DFT results

| formula | method | remark | Schottky barrier height for electrons [eV] | Schottky barrier height for holes [eV] |
|---|---|---|---|---|
| Ti2AlN (0001)/SrGa4O7 (110) interface | r2SCAN+rVV10 with HSE06 band edges | this method failed a lab check: a barrier's change between two metals on one substrate | 0.111 | 4.26 |